First-principles data

Crystal & Symmetry & Case & Functional & Remark & Isotropic ¹⁷⁷Hf hyperfine coupling a [MHz] & Axial ¹⁷⁷Hf hyperfine coupling b (A∥ = a + 2b) [MHz] \\
\hline
monoclinic HfO2 & P21/c & interstitial Hf, charge +3, spin 1/2, about C1 symmetry, nucleus: Hf with 7 O at 2.02 to 2.38 Å and 1 Hf at 2.56 Å, part of the defect and with the most spin & DD-PBE0 on HSE06 geometries & hardly checked against measurements for such a metal; the orbital term is left out, and may be large; the isotropic part lacks core polarization & -5.28 & 15.6 \\